When a substitutional O impurity at the P site adjacent to a substitutional Si impurity at the In site (O<sub>P</sub>–Si<sub>In</sub>) in zincblende indium monophosphide (F-43m, no. 216) (charge 0, atom: O with 1 Si at 1.62 Å and 1 In at 2.25 Å, part of the defect) is calculated with PBEsol ΔSCF on r²SCAN geometries (remark: such values missed their lab check; one k-point can split like atoms by about 0.3 eV), the O 1s core-level shift with respect to O_P in the +1 charge state is -0.48 eV.

When the reaction CHCHCCHCH2CHC* + O* → CCHCH2CHCCHC* + OH* on Pt(111) is calculated with rev-vdW-DF2 (remark: not checked against measurements), the reaction energy with each species adsorbed separately is 0.25 eV.

We ran HSE06-D3(BJ)//r²SCAN+rVV10 on the reaction N2H4 → NHNH2* + H* (dissociative adsorption) on GaAs(110) clean surface (cell cross-section 1.35 nm² parallel to the surface) (remark: not checked against measurements) and found that its adsorption energy before reaction, E(adsorbed) − E(separated) is -1.44 eV and its reaction energy ΔE, separated reactants → product is -0.50 eV.

When bulk ZnO (P63mc) in which phosphorus occupies 6.25% of the zinc positions (impurity density 2.6×10²¹ cm⁻³) (periodic charge-neutral dopants, lattice of the undoped crystal from r2SCAN, site point group m, no spin-orbit coupling) is calculated with TASK on r²SCAN geometries (remark: not checked against measurements; one dopant per cell can't show mixed charge states), the n/N<sub>D</sub> is 1.

We ran rev-vdW-DF2 on the reaction Co(tmeda)* → Co* + tmeda* on Co/Si-terminated CoSi2(110) (tmeda: tetramethylethylenediamine) (remark: this method puts whole depositions too far uphill) and found that its reaction energy with each species adsorbed separately is -0.55 eV.

We ran PBEsol ΔSCF on r²SCAN+rVV10 geometries on an O atom (in C4H11O2Si; bonded to C and Si; accepting an H bond from O; one of 2 alike) of the adsorbed product of the step O-Si(OEt)3* → O-SiH(OEt)2* + MeCH=O (earlier: Si(OEt)4 binds at O-H and loses OEt as EtOH) on α-cristobalite SiO2(101) with 4.9 single silanols per nm² (coverage 0.61 per nm²) (remark: its lab check passed, but had no case like this; the product may have lower forms) and found that its E<sub>B</sub>(O 1s) (adsorbate-free surface E<sub>vac</sub> = 0, calibrated to one experimental line) is 538.36 eV and its ΔBE(O 1s) vs. the substrate peak is 0.41 eV.

When the reaction Sc(Me-amd)Cp2* → ScCp2* + Me-amd* on Al/Sc-terminated Al3Sc(111) precovered with 10.3 Sc per nm² (2.03 nm² cell, Me-amd: N,N'-dimethylacetamidinate) is calculated with RPBE//rev-vdW-DF2 (remark: the program warned about an electronic state; an adsorbate's ring lies on the surface, and has nearly left its metal; an adsorbed state may be short-lived; it may split as it lands; the barrier may be far too high, as the path may not begin at the reactant's lowest pose), the barrier height from the adsorbed reactant to the transition state is 1.38 eV.

We ran ωB97M-V/SMD//B3LYP-D4 with no outer waters on the aqueous equilibrium [Rh(H2O)6]³⁺ + CH2N5⁻ ⇌ [Rh(CH3N5)(OH)(H2O)4]²⁺ + H2O (ligand, in any protonation state: 5-aminotetrazolate) (remark: this method missed its lab check; the method's mean absolute error on like measurements is 9.3 log units) and found that its log K for binding at 25 °C is 21.5 and its standard reaction free energy ΔG° at 25 °C is -122.9 kJ mol⁻¹.

We ran binary-encounter-Bethe (BEB) theory on G0W0 levels//ωB97X-D3(BJ) on gaseous MnMe (name: methylmanganese) (remark: not checked against measurements; a ground state's spin is unsure) and found that its peak electron-impact TICS is 7.63 Å² and its electron impact energy at maximum σ<sub>ion</sub> is 70 eV.

We ran DD-PBE0 on HSE06 geometries on a substitutional F impurity at the O site adjacent to a substitutional Si impurity at the Hf site (F<sub>O</sub>–Si<sub>Hf</sub>) in monoclinic hafnium(IV) oxide (P2<sub>1</sub>/c, no. 14) (charge 0, spin 1/2, on the O site with 3 Hf at a mean 2.08 Å, about C1 symmetry, nucleus: O with 1 Si at 1.72 Å and 2 Hf at 2.12 to 2.13 Å, 1.72 Å from the atom with the most spin) and found that its isotropic part of the ¹⁷O hyperfine tensor is -34.3 MHz, its axial component of the ¹⁷O hyperfine tensor, (A∥ − A<sub>iso</sub>)/2 is -8.15 MHz and its spin-up minus spin-down electron count in the atom's Voronoi cell is 0.049 electrons.

When an O vacancy with added N near the interface of amorphous HfO2 on amorphous SiO2 (2.0 Å into the amorphous HfO2 from interface 1) is calculated with r²SCAN (remark: one site in one model; the glass itself may hold the carrier; the same calculation in HSE06 missed its lab check), the +2/-1 trap level above the valence band edge of amorphous HfO<sub>2</sub> is 0.71 eV.

When the Σ59 (553)[1-10] symmetric tilt grain boundary in rock-salt TiN is calculated with GGA-PBEsol (remark: not checked against measurements), the γ<sub>GB</sub> is 2.539 J/m².

When an O atom (bonded to 2 In and 1 Zn; 3.84 Å from the defect) at an O vacancy holding one H (charge -1; as H on metal; the missing O was bonded to 2 Ga and 1 Zn; nearest metals Zn at 1.6 Å, Ga at 1.7 Å, Ga at 1.9 Å, Ga at 3.2 Å and Ga at 3.2 Å) in amorphous In-Ga-Zn oxide (In:Ga:Zn = 1:4:1) is calculated with r²SCAN (remark: such values missed their lab check; a learned potential made the glass; metals trap two of the electrons, and in HSE06 such forms are almost never as stable as charge +1), the C_Q (e²qQ/h) of ¹⁷O is 5.57 MHz and the electric field gradient asymmetry parameter is 0.46.

We ran rev-vdW-DF2 on O loss from adsorbed HCOOH to give CHOH* and O* on Rh(111) after preadsorption of 1.9 C5H5 per nm² (1.57 nm² of surface per periodic cell) (remark: this method missed its lab check on clean surfaces' barriers) and found that its E<sub>TS</sub> − E(separately adsorbed products) is 0.77 eV.

We ran rev-vdW-DF2//r²SCAN+rVV10 on SiMe4 adsorbed on bare In0.5Ga0.5As(110) (non-dissociative adsorption, θ = 0.69 nm⁻²) (remark: the same calculation in r2SCAN+rVV10 missed its lab check; the alloy is an ordered stand-in) and found that its adsorption energy (negative if bound) is -0.40 eV.

We ran ωB97M-V/C-PCM//B3LYP-D4 on the aqueous oxidation of the Si-H bond of Si(SiH3)F2-H (a cluster model of silicon) by H2O2 with HCl (3 further explicit waters, etchant at 1 mol/L, its parts already together, multistep oxidation) (remark: this method missed its lab check; in ωB97M-V/SMD it lies below a neighboring minimum, so is no barrier from that side) and found that its ΔG<sub>TS1</sub> referenced to the separate reactants (Si–O bond making and H transfer, T = 25 °C) is 57.6 kJ mol⁻¹.

We ran r²SCAN on HSE06 geometries on a substitutional Si impurity at the Ga site adjacent to a substitutional Zn impurity at the Ga site (Si<sub>Ga</sub>–Zn<sub>Ga</sub>) in beta-gallium sesquioxide (charge +1, spin 1/2, on the Ga site with 4 O at a mean 1.84 Å and the Ga site with 4 O at a mean 1.84 Å, about C1 symmetry, nucleus: Zn with 4 O at 1.88 to 2.02 Å, part of the defect, 2.02 Å from the atom with the most spin) (remark: the isotropic part lacks core polarization) and found that its a<sub>iso</sub>(⁶⁷Zn) is -13.4 MHz and its axial component (A∥ − A<sub>iso</sub>)/2 of the ⁶⁷Zn hyperfine tensor is -1.90 MHz.

When the reaction Sn-O + H2 → Sn-H + H-O of one molecule with one Sn-O bond in amorphous ZnSnO3 (at one 2.09 Å bond picked as typical, with the attacked Sn bonded to 6 O, and the leaving O to 2 Sn and 1 Zn at angles of 98° and 108° to the bond) is calculated with transition-state theory on r²SCAN+rVV10 (remark: not checked against measurements; a learned potential made the glass; other bonds change too; the search is unsure in glasses with a metal; reducing the cations instead may be far more favourable; no tunnelling or back reaction), the log10 rate coefficient (s⁻¹, molecule already at the bond, 400 °C) is 3.4, the log10 of the rate in s⁻¹, normalized per bond, at the equilibrium gas loading for 1 bar and 400 °C is -9.7, the log10 rate coefficient (s⁻¹, molecule already at the bond, 900 °C) is 7.4 and the log10 of the rate in s⁻¹, normalized per bond, at the equilibrium gas loading for 1 bar and 900 °C is -2.7.

When a Ga atom (bonded to 4 O at 1.83 to 1.92 Å) in non-crystalline In–Ga–Zn oxide with [In]:[Ga]:[Zn] = 3:2:1 (melt-quench model no. 8, without defects) is calculated with r²SCAN with semicore states (remark: such values missed their lab check; a learned potential made the glass), the ⁷¹Ga quadrupole coupling C_Q (eQV_zz/h) is 20.8 MHz.

When a substitutional N impurity at the O site adjacent to a missing In atom (N<sub>O</sub>–V<sub>In</sub>) in InGaZnO<sub>4</sub> (indium gallium zinc oxide) (P2/m, no. 10) (Ga and Zn ordered in rows, charge +1, spin 1/2, on the In site with 6 O at a mean 2.19 Å and the O site with 1 Ga and 3 In at a mean 2.15 Å, about C1 symmetry, nucleus: In with 6 O at 2.13 to 2.42 Å, 2.84 Å from the atom with the most spin) is calculated with PBEsol on HSE06 geometries, the ¹¹⁵In nuclear quadrupole coupling constant is 196 MHz and the spin-up minus spin-down electron count in the atom's Voronoi cell is 0.004 electrons.

When the etch step *OH + *OH → *O + H2O(g) (H2O forming from OH and a neighbouring OH; once the site has reacted with 2 HBr) on bare hexagonal La2O3(0001) (1.20 nm² cell) is calculated with r²SCAN+rVV10, the O-H distance at the transition state (a bond that the reaction forms) is 1.09 Å, the oxygen–hydrogen separation in the transition state for the bond that breaks is 1.40 Å, the O-La distance at the transition state (a bond that the reaction breaks, shortest of 3) is 2.63 Å, the O-La distance at the transition state (a bond that the reaction breaks, longest of 3) is 4.47 Å and the transition-state imaginary frequency ν‡ (lower limit) is 232 cm-1.

When the gas-phase ligand exchange Ir(hfac)(CO)₂ + AlCl₃ → IrCl(CO)₂ + Al(hfac)Cl₂ (hfac: hexafluoroacetylacetonate) is calculated with PBE0-D3(BJ)//ωB97X-D3(BJ) (remark: not checked against measurements), the relative enthalpy ΔH of the singlet TS in step 2 of 2 at 298 K (separated reactants as zero) is -63.1 kJ mol⁻¹.

We ran HSE06 on r²SCAN geometries on a Zn atom (bonded to 4 O; 2.14 Å from the defect) at interstitial H (charge -1; as a hydroxyl; nearest metals Zn at 2.1 Å, Zn at 2.4 Å, In at 2.7 Å, In at 2.8 Å and In at 2.9 Å) in amorphous In-Zn oxide (In:Zn = 2:1) (remark: such values missed their lab check; a learned potential made the glass; it may ionize in a larger cell; metals trap two of the electrons, and in HSE06 such forms are almost never as stable as charge +1) and found that its nuclear quadrupole coupling constant C_Q of ⁶⁷Zn is 36.5 MHz.

When a Ta atom (bonded to 5 N) of intact adsorbed Ta(NMe2)5 on bare alpha-Al<sub>2</sub>O<sub>3</sub> (0001) (surface coverage 0.73 nm⁻²) is calculated with r²SCAN ΔSCF on r²SCAN+rVV10 geometries (remark: its lab check passed, but had no case like this; partly dissociated, with a bond stretched by over 18%; its calibration, in a metal, may not carry over; at best metastable, as a reacted form is lower; less sure for a transition metal in a compound), the E<sub>B</sub>(Ta 4f7/2) (adsorbate-free surface E<sub>vac</sub> = 0, calibrated to one experimental line) is 30.73 eV.

When a Si atom (in SiH3; bonded to 3 H, and to O of the surface) of the adsorbed product of the step O-H* + SiH3(NiPr2) → O-SiH3* + HNiPr2 on 4H-SiC(0001):OH (all top Si atoms singly terminated) (surface coverage 1.02 nm⁻²) is calculated with r²SCAN ΔSCF on r²SCAN+rVV10 geometries (remark: its lab check passed, but had no case like this; an idealized termination; the product may have lower forms), the E<sub>B</sub>(Si 2p3/2) (adsorbate-free surface E<sub>vac</sub> = 0, calibrated to one experimental line) is 106.30 eV, the ΔBE(Si 2p3/2) vs. the substrate peak is 0.97 eV, the initial-state contribution to the Si 2p3/2 core-level shift relative to the substrate peak is -0.40 eV and the screening component of the substrate-referenced silicon 2p3/2 binding-energy shift is 1.37 eV.

When a substitutional Cd impurity at the Ga site adjacent to a Li interstitial (Cd<sub>Ga</sub>–Li<sub>i</sub>) in wurtzite gallium mononitride (charge-state-specific ground-state geometry) is calculated with HSEsol (remark: not checked against measurements), the defect relaxation volume in charge state +1 at E<sub>F</sub> = E<sub>VBM</sub> is 12.2 Å³, the relaxation volume in charge state +1 with the Fermi level at the conduction band minimum is 18.1 Å³, the gradient of formation energy against tensile biaxial strain, (001) plane, charge +1, p-type limit (E<sub>F</sub> at VBM) is -232 meV/%, the minimum ∂E<sub>form</sub>/∂ε over orientations, uniaxial tension along [100] with lateral relaxation, charge state +1, Fermi level at E<sub>v</sub> is -99 meV/% and the max ∂E<sub>form</sub>/∂ε for [100] uniaxial stress, tension positive, maximum taken over orientations, charge state q = +1, ε<sub>F</sub> = VBM is -67 meV/%.

When a substitutional Ca impurity at the Al site adjacent to a substitutional Si impurity at the Al site (Ca<sub>Al</sub>–Si<sub>Al</sub>) in wurtzite aluminium nitride (charge +1, spin 1/2, about C1 symmetry, nucleus: N with 4 Al at 1.86 to 1.91 Å, 2.79 Å from the atom with the most spin) is calculated with HSE, the ¹⁴N A-tensor eigenvalue of smallest magnitude is 0.28 MHz, the ¹⁴N HFC principal value A<sub>ii</sub> (second largest in magnitude) is 0.29 MHz, the principal ¹⁴N hyperfine coupling constant of largest magnitude is 10.8 MHz and the core-polarization contribution to the ¹⁴N isotropic hyperfine coupling constant is -3.34 MHz.

We ran RPBE on rescaled rev-vdW-DF2 geometries on the Pd_Al defect 2.7 Å beneath the Al-terminated (110) surface of γ-TiAl (indices given with respect to the four-atom unit cell) (remark: the same calculation in rev-vdW-DF2 missed its lab check on pure metals) and found that its Pd_Al defect formation energy with chemical potentials from solid Pd and solid Al is -0.42 eV and its segregation energy relative to the equivalent site 5.5 Å below the surface (negative if this site is favored) is -0.10 eV.

When ferroelectric orthorhombic (Pca2_1) Hf<sub>0.5</sub>Zr<sub>0.5</sub>O<sub>2</sub>(001) sandwiched between RuAl(110) electrodes under short-circuit conditions (8 cation planes thick, ordered alloy, CsCl-type RuAl strained to fit the film, abrupt single-domain model, polarization counted from cubic fluorite, with 1 O added for each outermost cation at its top interface, polarized away from the top interface, planes counted from the interface that the polarization points away from) is calculated with r²SCAN+rVV10 (remark: not checked against measurements; an electrode reconstructed), the cation–anion polar displacement along the film normal in cation plane 1 is 0.29 Å, the cation–anion polar displacement along the film normal in cation plane 2 is 0.27 Å, the cation–anion polar displacement along the film normal in cation plane 3 is 0.29 Å, the cation–anion polar displacement along the film normal in cation plane 4 is 0.29 Å, the cation–anion polar displacement along the film normal in cation plane 5 is 0.29 Å and the cation–anion polar displacement along the film normal in cation plane 6 is 0.29 Å.

When the reaction Si3H8(g) → SiH(SiH3)2* + H* (dissociative adsorption) at two top atoms that face each other across a trough (bare Si and bare Si) on H-terminated Si(110) except at the reaction site (cell cross-section 1.25 nm² parallel to the surface) is calculated with r²SCAN+rVV10, the ΔE<sub>ZPE</sub> of adsorption, prior to reaction is -0.02 eV and the zero-point correction to ΔE<sub>rxn</sub>, from the separated reactants to the product is 0.02 eV.

We ran r²SCAN on Nb diffusing by the vacancy mechanism in Os (osmium) (P6<sub>3</sub>/mmc, no. 194) (replacing osmium, with an osmium-site vacancy as its partner) (remark: this method missed its lab check on differences between solutes) and found that its activation energy for diffusion including vacancy formation, thermal equilibrium vacancies is 6.27 eV and its extrinsic diffusion activation energy (fixed vacancy concentration) is 3.00 eV.

We ran HSE06 on r²SCAN+rVV10 geometries on a freestanding (100)-oriented cubic fluorite CeO<sub>2</sub> (Fm-3m) film 6 cation layers thick (HCl adsorbed on both faces, 1 per 29 Å² on each) (remark: not checked against measurements; sensitive to the arrangement of H; the k-mesh can miss a band edge) and found that its χ (bulk CBM, two-surface average) is 5.46 eV.